DFT results

Within optB88-vdW//r²SCAN+rVV10, the reaction O-H* + Ru(EtCp)2 → O-Ru(EtCp)* + EtCpH (Ru(EtCp)2 = bis(ethylcyclopentadienyl)ruthenium) at a full inhibitor layer of hexamethyldisilazane (bound by SiMe3(NHSiMe3) + H* → SiC3H9* + SiC3H11N; 2.8 per nm²), less one molecule per cell, on amorphous SiO<sub>2</sub> with 4.1 OH/nm² (1.45 nm² surface unit cell) (remark: not checked against measurements; one patch of a glass that a learned potential made; the slab has a lower form) is found to have a transition-state energy (relative to the separated reactants) of 1.20 eV, an activation barrier (from the adsorbed state) of 2.20 eV, a reaction energy (from the separated reactants to the adsorbed products) of 0.39 eV and a reaction energy (from the separated reactants to the separated products) of 1.69 eV.
Within ωB97M-V//r²SCAN+rVV10, the reaction [C2H3O2]* + Ru(EtCp)2 → EtCp* + [C2H3O2]Ru(EtCp) (Ru(EtCp)2 = bis(ethylcyclopentadienyl)ruthenium) at a full inhibitor layer of acetic acid (bound by AcOH + NH2* → C2H3O2* + NH3; 4.3 per nm²), less one molecule per cell, on NH<sub>2</sub>/NH-terminated amorphous Si<sub>3</sub>N<sub>4</sub> (4.3 NH<sub>2</sub>/nm², 4.3 NH/nm²) (1.16 nm² surface unit cell) (remark: not checked against measurements; from a constrained structure, not a true saddle; its edge-sharing tetrahedra may be unusually reactive; one patch of a glass that a learned potential made; the slab has a lower form) is found to have a transition-state energy (relative to the separated reactants) of 4.45 eV and an activation barrier (from the adsorbed state) of 5.58 eV.